DFT results

With SevenNet-0 (machine-learned potential), we obtain for the (110) face of cesium potassium selenide (CsKSe) [F4̄3m] (8.5 Å thin film) a specific surface energy of 0.2 J m-2.
With PET-OMat-S (machine-learned potential), we obtain for the (110) ordered W₀.₅Mo₀.₅Si₂ surface [P4/mmm] (6.8 Å thin film) a specific surface energy of 2.0 J m-2.
With r²SCAN+D3(BJ)-ATM, we obtain for the (112̄0) ordered CuAl₀.₅Ga₀.₅O₂ surface [P3̄m1] (4.4 Å thin film) a specific surface energy of 1.6 J m-2.
With r2SCAN, we obtain for the (100) face of Ti₂NiSn intermetallic [Ama2] (9.1 Å thin film) a specific surface energy of 1.3 J m-2.
Calculations on the (010) surface of In2Ga2PAs3 [Cm] (4.1 Å film) with PW91 (remark: doubtful: it includes the strain energy of another functional's geometry) yield a specific surface energy of 0.4 J m-2.
With r2SCAN, we obtain for the (110) face of PtAgCu₂ intermetallic [Pmm2] (6.6 Å thin film) a specific surface energy of 1.3 J m-2.
With MACE-MPA-0+D3(BJ) (machine-learned potential), we obtain for the (100) ordered InP₀.₈As₀.₂ surface [I4̄m2] (8.5 Å thin film) a specific surface energy of 0.7 J m-2.
With PBE, we obtain for the (100) face of hafnium silicon telluride (HfSiTe) [P4/nmm] (9.1 Å thin film) a specific surface energy of 1.4 J m-2.
Calculations on the (001) face of indium molybdenum oxide (In₂MoO₆) [P4₂/mnm] (9.6 Å thin film) with PBEsol (remark: doubtful: it includes the strain energy of another functional's geometry) yield a specific surface energy of 1.2 J m-2.
Calculations on the (100) surface of Ga2AlAs2Sb [Imm2] (4.2 Å film) with PET-OMAD-S (machine-learned potential) yield a specific surface energy of 0.6 J m-2.
Calculations on the (100) face of Ta₂Ga₃ intermetallic [P4/m] (22.1 Å thin film) with PET-OMat-S (machine-learned potential) yield a specific surface energy of 1.4 J m-2.
Calculations on the (112̄0) In₂GaAs₂Sb surface [P3m1] (8.6 Å thin film) with PET-OMat-S (machine-learned potential) yield a specific surface energy of 0.3 J m-2.
With PBE, we obtain for the (101) face of indium (In) [I4/mmm] (8.1 Å thin film) a specific surface energy of 0.3 J m-2. In the lab, In (I4/mmm) shows a mean surface energy of 0.674 J/m² (high temperature, near melting point).
Calculations on the (001) C49 titanium disilicide surface (7.1 Å thin film) with rSCAN (remark: doubtful: it includes the strain energy of another functional's geometry) yield a specific surface energy of 1.7 J m-2.
Calculations on the (100) surface of IrNiSi2 [Pmn21] (3.5 Å film) with r2SCAN (remark: doubtful: it includes the strain energy of another functional's geometry) yield a specific surface energy of 1.9 J m-2.
With MACE-MPA-0 (machine-learned potential), we obtain for the (100) surface of PdNi5 [C2/m] (3.8 Å film) a specific surface energy of 2.2 J m-2.
With PBEsol, we obtain for the (110) B2 iron rhodium surface (10.5 Å thin film) a specific surface energy of 2.3 J m-2.
With PBEsol+D3(BJ), we obtain for the (101̄0) WZ indium phosphide surface (14.6 Å thin film) (remark: doubtful: it includes the strain energy of another functional's geometry) a specific surface energy of 0.8 J m-2. Experiment gives InP (F-43m) a surface energy of 0.86 J/m² ((110) face, fracture surface energy).
With PBEsol, we obtain for the (101̄0) face of platinum telluride (PtTe) [P6₃/mmc] (11.0 Å thin film) a specific surface energy of 0.5 J m-2.
Calculations on the (110) surface of IrNi2Cu [Pmmm] (4.2 Å film) with LDA (remark: doubtful: it includes the strain energy of another functional's geometry) yield a specific surface energy of 2.8 J m-2.
Calculations on the (010) ordered Cd₀.₇₅Zn₀.₂₅S₀.₅Se₀.₅ surface [Cm] (4.2 Å thin film) with CHGNet 0.3.0 (machine-learned potential) yield a specific surface energy of 0.2 J m-2.
Calculations on the (010) face of germanium diselenide (GeSe₂) [Fdd2] (22.1 Å thin film) with r2SCAN (remark: doubtful: it includes the strain energy of another functional's geometry) yield a specific surface energy of 0.3 J m-2.
Calculations on the (11-20) surface of WTiN2 [P-3m1] (8.6 Å film) with WC (remark: doubtful: it includes the strain energy of another functional's geometry) yield a specific surface energy of 2.8 J m-2.
With WC, we obtain for the (112̄0) hexagonal gallium nitride surface (4.8 Å thin film) (remark: doubtful: it includes the strain energy of another functional's geometry) a specific surface energy of 2.0 J m-2.